Calculated properties

1. gallium zinc oxide (amorphous, 1 Ga per 1 Zn), Ga atom (with a share of the trapped electrons; neighbours O at 1.85, 1.96 and 2.31 Å; nearest metal Zn at 2.47 Å; 2.63 Å from the defect) at an O vacancy holding one H (charge -1; as H on metal; the missing O was bonded to 2 Ga and 1 Zn; nearest metals Ga at 1.9 Å, Zn at 2.1 Å, Ga at 2.6 Å, Zn at 3.0 Å and Zn at 3.1 Å): r2SCAN (remark: such values missed their lab check; a learned potential made the glass; metals trap two of the electrons) gallium-71 quadrupolar coupling C_Q -39.1 MHz, asymmetry ηQ of the quadrupole coupling tensor 0.86
2. bare (10-10) facet of hexagonal wurtzite ZnO, surface Zn atom (bonded to 3 O, and to O of the adsorbate; level with the adsorbate-free surface's top heavy atom) beside intact adsorbed EtOH, surface coverage 0.75 nm⁻²: HSE06 ΔSCF on r²SCAN+rVV10 geometries (remark: its calibration, in a metal, may not carry over) Zn 2p3/2 binding energy (referenced to the vacuum level of the adsorbate-free surface, calibrated to one measured line) 1026.37 eV
3. Ta (Im-3m), Zn on Ta's site at the ⟨100⟩ edge dislocation, Burgers vector ⟨100⟩, line along ⟨011⟩, glide plane (011), one defect per 9.3 Å of line: PBEsol shortest interatomic distance to Zn in the bulk crystal 2.85 Å, Lowdin charge of Zn, bulk 1.12 e
4. bare Cu(100), ordered monolayer of the sulfonic acid C4H10O3S (R-SO3H → RSO3* + ½ H2, R = butyl), 5.26 molecules per nm², 2 per cell: rev-vdW-DF2 tail gauche bond count 0 per cell, number of adsorbate–surface bonds averaged over the molecules 3 per molecule, mean d(O_mol–Cu_surf) 2.10 Å